DFT results

Formula & Space group & System & Theory & Result \\
\hline
IrNi5 & P-62m & +1.5% biaxial strain in the (0001) plane, other dimensions held & PBEsol & average nearest-neighbor distance 2.520 Å; shortest center-to-vertex distance in the Ni coordination polyhedron 2.519 Å; maximum first-shell Ni–neighbour separation r_max 2.560 Å \\
CuIn5 & No. 123 & ε_biax = -4.5% in the (100) plane & r²SCAN+D3(BJ)-ATM & volume 22.2 Å3/atom \\
C5H5BrClN & No. 29 & 1 GPa & HISS & theoretical smallest valence-to-conduction band gap at the same k-point 4.551 eV \\
Mo2Ru3 & P3m1 & at 4 GPa & r2SCAN & volume 14.2 Å3/atom \\